Q: What does DFT-r2SCAN give for a neutral In vacancy (site 7 of 8) in In8N5As3 [P3m1] (48-atom cell)?
A: The mean radial shift ⟨Δr⟩ of the defect's first neighbours (negative if inward) is 0.188 Å and the displacement d_max of the most displaced host atom is 1.876 Å.

Task: estimate the DFT-r2SCAN result for a neutral Nb-on-Sc antisite in Sc6NbO12 [R-3] (38-atom cell).
Answer: mean radial shift ⟨Δr⟩ of the defect's first neighbours (negative if inward) -0.107 Å and displacement d_max of the most displaced host atom 0.191 Å

Q: What does DFT-r2SCAN give for a neutral indium vacancy (V_In) (site 2 of 8) in monoclinic In₈N₅P₃ [Pm, monoclinic] (supercell size: 32 atoms) (remark: doubtful: a label or description may not fit the structure that was computed)?
A: The mean radial shift ⟨Δr⟩ of the defect's first neighbours (negative if inward) is -0.028 Å and the displacement d_max of the most displaced host atom is 3.161 Å.

Task: estimate the DFT-r2SCAN result for a neutral Pd-on-Au antisite in PdAu [Pmma] (32-atom cell).
Answer: mean radial shift ⟨Δr⟩ of the defect's first neighbours (negative if inward) -0.017 Å and displacement d_max of the most displaced host atom 0.028 Å

Task: estimate the DFT-r2SCAN result for a neutral nitrogen vacancy (V_N) (site 3 of 4) in trigonal AlGaIn₆N₈ [P3m1, trigonal] (supercell size: 32 atoms).
Answer: mean radial shift ⟨Δr⟩ of the defect's first neighbours (negative if inward) -0.036 Å and displacement d_max of the most displaced host atom 0.160 Å

Q: What does DFT-r2SCAN give for a neutral bromine vacancy (V_Br) (site 1 of 2) in rhombohedral AgBr₆Na₂Sb [R3, rhombohedral] (supercell size: 40 atoms)?
A: The mean radial shift ⟨Δr⟩ of the defect's first neighbours (negative if inward) is 0.129 Å and the displacement d_max of the most displaced host atom is 0.519 Å.

Q: What does DFT-r2SCAN give for a neutral copper antisite on the phosphorus site (Cu_P) in cubic Cu₇P [Fm3̄m, cubic] (supercell size: 32 atoms)?
A: The mean radial shift ⟨Δr⟩ of the defect's first neighbours (negative if inward) is 0.006 Å and the displacement d_max of the most displaced host atom is 0.006 Å.

Q: What does DFT-r2SCAN give for a neutral lanthanum vacancy (V_La) in rhombohedral La₂RuZn₃ [R3̄m, rhombohedral] (supercell size: 24 atoms)?
A: The mean radial shift ⟨Δr⟩ of the defect's first neighbours (negative if inward) is -0.047 Å and the displacement d_max of the most displaced host atom is 0.692 Å.

Q: What does DFT-r2SCAN give for a neutral B vacancy in Fe3Ni20B6 [Fm-3m] (29-atom cell)?
A: The mean radial shift ⟨Δr⟩ of the defect's first neighbours (negative if inward) is -0.019 Å and the displacement d_max of the most displaced host atom is 0.045 Å.

Task: estimate the DFT-r2SCAN result for a neutral boron vacancy (V_B) in orthorhombic BY [Cmcm, orthorhombic] (supercell size: 36 atoms).
Answer: mean radial shift ⟨Δr⟩ of the defect's first neighbours (negative if inward) 0.194 Å and displacement d_max of the most displaced host atom 0.200 Å

Q: What does r2SCAN+D3(BJ) give for a neutral nitrogen vacancy (Vac_N) (next to 2 S) in triclinic Cl₂N₃S₂V [P1̄, triclinic] (supercell size: 32 atoms)?
A: The mean radial shift ⟨Δr⟩ of the defect's first neighbours (negative if inward) is -0.337 Å and the displacement d_max of the most displaced host atom is 0.614 Å.

Q: What does DFT-r2SCAN give for a neutral Ba vacancy in Ba2CdSb2 [Ibam] (30-atom cell)?
A: The mean radial shift ⟨Δr⟩ of the defect's first neighbours (negative if inward) is -0.081 Å and the displacement d_max of the most displaced host atom is 0.980 Å.

Q: What does DFT-r2SCAN give for a neutral antimony vacancy (V_Sb) (site 3 of 4) in trigonal AlAsIn₂Sb₂ [P3m1, trigonal] (supercell size: 36 atoms)?
A: The mean radial shift ⟨Δr⟩ of the defect's first neighbours (negative if inward) is -0.474 Å and the displacement d_max of the most displaced host atom is 1.461 Å.

Task: estimate the r2SCAN+D3(BJ) result for a neutral zirconium vacancy (V_Zr) (next to 3 S and 3 Se) in trigonal S₅Se₅Sn₃Zr₂ [P3m1, trigonal] (supercell size: 45 atoms).
Answer: mean radial shift ⟨Δr⟩ of the defect's first neighbours (negative if inward) -0.230 Å and displacement d_max of the most displaced host atom 0.999 Å

Task: estimate the DFT-r2SCAN result for a neutral molybdenum vacancy (V_Mo) (site 2 of 2) in hexagonal Co₃Mo₂Rh₃ [P6̄m2, hexagonal] (supercell size: 24 atoms).
Answer: mean radial shift ⟨Δr⟩ of the defect's first neighbours (negative if inward) -0.036 Å and displacement d_max of the most displaced host atom 0.069 Å

Q: What does DFT-r2SCAN give for a neutral Zn-on-Hg antisite (site 1 of 2) in HgZnSe2 [P1] (32-atom cell)?
A: The mean radial shift ⟨Δr⟩ of the defect's first neighbours (negative if inward) is -0.178 Å and the displacement d_max of the most displaced host atom is 0.197 Å.

Task: estimate the DFT-r2SCAN result for a neutral palladium antisite on the antimony site (Pd_Sb) (4-fold site) in tetragonal Ba₂MgPd₄Sb₃ [P4̄m2, tetragonal] (supercell size: 30 atoms).
Answer: mean radial shift ⟨Δr⟩ of the defect's first neighbours (negative if inward) 0.059 Å and displacement d_max of the most displaced host atom 0.161 Å

Q: What does DFT-r2SCAN give for a neutral silver antisite on the bismuth site (Ag_Bi) (site 1 of 2) in monoclinic AgBi₂LiSe₄ [P2/m, monoclinic] (supercell size: 32 atoms)?
A: The mean radial shift ⟨Δr⟩ of the defect's first neighbours (negative if inward) is -0.035 Å and the displacement d_max of the most displaced host atom is 0.186 Å.

Q: What does DFT-r2SCAN give for a neutral As vacancy (site 8 of 8) in In7AlAs8 [R3m] (48-atom cell)?
A: The mean radial shift ⟨Δr⟩ of the defect's first neighbours (negative if inward) is -0.063 Å and the displacement d_max of the most displaced host atom is 0.893 Å.

Q: What does DFT-r2SCAN give for a neutral magnesium vacancy (V_Mg) in tetragonal La₂MgNY [P4/mmm, tetragonal] (supercell size: 30 atoms)?
A: The mean radial shift ⟨Δr⟩ of the defect's first neighbours (negative if inward) is -0.013 Å and the displacement d_max of the most displaced host atom is 0.047 Å.

Q: What does DFT-r2SCAN give for a neutral thorium vacancy (V_Th) in trigonal As₂Na₂Th [P3̄m1, trigonal] (supercell size: 45 atoms)?
A: The mean radial shift ⟨Δr⟩ of the defect's first neighbours (negative if inward) is 0.097 Å and the displacement d_max of the most displaced host atom is 0.131 Å.

Q: What does DFT-r2SCAN give for a neutral selenium vacancy (V_Se) in tetragonal AlLi₂Se₄Tl [I4̄, tetragonal] (supercell size: 32 atoms)?
A: The mean radial shift ⟨Δr⟩ of the defect's first neighbours (negative if inward) is 0.070 Å and the displacement d_max of the most displaced host atom is 0.868 Å.

Q: What does DFT-r2SCAN give for a neutral nickel antisite on the tin site (Ni_Sn) (next to 7 Ni) in monoclinic Ni₇Sn₈ [P2/m, monoclinic] (supercell size: 30 atoms)?
A: The mean radial shift ⟨Δr⟩ of the defect's first neighbours (negative if inward) is -0.021 Å and the displacement d_max of the most displaced host atom is 0.186 Å.

Task: estimate the DFT-HSE06 result for a neutral phosphorus vacancy (V_P) in trigonal BaCo₂O₈P₂ [P3̄, trigonal] (supercell size: 39 atoms).
Answer: mean radial shift ⟨Δr⟩ of the defect's first neighbours (negative if inward) 0.461 Å and displacement d_max of the most displaced host atom 0.586 Å